At the PBEsol+U level, the (0001) ilmenite NiTiO₃ surface [R3̄] (18.4 Å film) shows a VBM depth below vacuum of 7.79 eV.
According to LDA, a sheet of Sb2Te3 [R-3m] (1 layer) has a VBM depth below vacuum of 5.17 eV.
When SiO2 (amorphous) is measured, the electron mass is 0.5 m_e (film, tunnelling effective mass, thermally grown thin oxide, Fowler-Nordheim tunnelling). At the mBJ level, α-quartz SiO₂ shows an electron effective mass of 0.57 mₑ.
At the AM05 level, the (0001) double hexagonal close-packed La surface (15.2 Å film) shows a surface energy of 0.86 J m⁻².